Cd8S7Se [No. 25], neutral sulfur vacancy (V_S) (site 1 of 5), 32 atoms per supercell; r²SCAN; mean outward shift of the defect site's first shell of neighbours -0.352 Å; largest shift of a host atom 0.379 Å
KRbSn2S3 [No. 166]; HSE06; formation energy -0.8 eV/atom
Co2CuAl3 [P4/mmm], (110) surface, 6.0 Å film; MACE-MPA-0 (machine-learned potential); surface energy 1.7 J/m2
LaPdBi2 [No. 129], (101) surface plane, d_slab = 8.4 Å; SCAN+rVV10 (remark: doubtful: it includes the strain energy of another functional's geometry); surface energy 0.9 J/m2
Fe2PtPd [P4/mmm], (110) surface, 5.7 Å film; r²SCAN (remark: doubtful: it includes the strain energy of another functional's geometry); surface energy 2.1 J/m2
Ti2GaC MAX phase, lithium-for-gallium substitution (Li_Ga), substituted fraction x = 1/8; r2SCAN+SOC; density of states within about 0.4 eV of the Fermi level 0.461 states/eV per atom
PdAgF4 [P21/c]; PBEsol+DMFT; theoretical band gap 0.0 eV
YTi2Ir2 [No. 139], (100) surface plane, d_slab = 4.2 Å; r²SCAN; work function 3.8 eV
Ti5Ru2C3 [No. 166], neutral titanium vacancy (V_Ti) (site 3 of 3), 40 atoms per supercell; r²SCAN; mean outward shift of the defect site's first shell of neighbours 0.071 Å; largest shift of a host atom 0.203 Å
Sr3RhN3 [P63/m], (0001) surface, 10.5 Å film; HSE06 (remark: doubtful); theoretical band gap 0.2 eV
Nb6Mo5Cu [No. 71], (001) surface plane, d_slab = 20.2 Å; r2SCAN+SOC (remark: doubtful: it includes the strain energy of another functional's geometry); surface energy 2.8 J/m2
CdHg2ZnS4 [R3m], Ga substituting for Zn, 1 in 4; optB88-vdW; theoretical gap between filled and empty levels 0.000 eV
Y2Rh3Au [No. 166], indium-for-gold substitution (In_Au), substituted fraction x = 1/4; SG4 (remark: doubtful: it includes the strain energy of another functional's geometry); substitution energy 0.1 eV
NbRuPt2 [No. 123], neutral hydrogen interstitial defect (H_i), 32 atoms per supercell; HSE06; density of states within about 0.4 eV of the Fermi level 0.449 states/eV per atom
La2PAs [No. 166], (11-20) surface plane, d_slab = 4.3 Å; r²SCAN; surface energy 1.0 J/m2
TiRhPtZn [No. 119], (100) surface plane, d_slab = 4.0 Å; r²SCAN; work function 4.7 eV
Mg2ZrRh [No. 99], (110) surface plane, d_slab = 4.6 Å; r²SCAN; density of states within about 0.2 eV of the Fermi level 0.743 states/eV per atom
WMoGeSi3 [No. 123], niobium-for-tungsten substitution (Nb_W) (next to 2 Ge and 8 Si), substituted fraction x = 1/8; r2SCAN+rVV10; substitution energy -0.7 eV
KCeSe4 [No. 125], (100) surface plane, d_slab = 12.5 Å; HSE06 (remark: doubtful: it includes the strain energy of another functional's geometry); surface energy 0.5 J/m2
MoP, (110) film, about 8 Å thick, with As for the outermost P; TM; work function 4.4 eV
CaRhAl11 [No. 2], neutral aluminum vacancy (V_Al) (next to 12 Al, 1 Ca and 1 Rh), 26 atoms per supercell, pure elements as reference; r2SCAN+SOC (remark: doubtful: it includes the strain energy of another functional's geometry); formation energy 0.9 eV
Zr3Ir2NiZnAl2 [No. 38], (010) surface plane, d_slab = 18.3 Å; r²SCAN; mean distance to the nearest neighbour 2.601 Å; distance between the film's outermost nuclei 16.80 Å; shortest distance between two atoms 2.436 Å
HfTaVC2 [No. 160]; r2SCAN+D3(BJ)-ATM; volume 12 Å³/atom
PbCO2Cl [C2/m], (110) surface, 12.4 Å film; HSE12s; electron affinity 3.0 eV